| formula | symmetry | system | theory | remark | average volume per atom [Å³ per atom] |
|---|---|---|---|---|---|
| rhombohedral Ba1 Cl1 P1 Sr1 | R3m, #160 | - | LDA | - | 30 |
| tetragonal Cr1 Lu1 O1 Y2 | P4/mmm, #123 | at 15 gigapascals | r2SCAN | - | 18 |
| trigonal ordered Mg0.25Hg0.125Zn0.625Se | P3m1, #156 | - | PBEsol | - | 24 |
| monoclinic Ge1 Pd1 S4 | P2/m, #10 | at 8 gigapascals | optPBE-vdW | - | 18 |
| triclinic Bi2 F12 Mg1 | P-1, #2 | - | rVV10 | - | 14 |
| trigonal ordered In0.25Al0.75Sb0.5P0.5 | P3m1, #156 | - | r2SCAN | - | 26 |
| hexagonal Cu1 Pb1 Sr1 | P63/mmc, #194 | - | HSE06 | doubtful: it relaxed to a cell whose proportions differ from the given one's by over 8% | 28 |
| orthorhombic Co1 Ir1 Mo1 W1 | Pmmm, #47 | ε_biax = +1.2% in the (001) plane | HISS | - | 14 |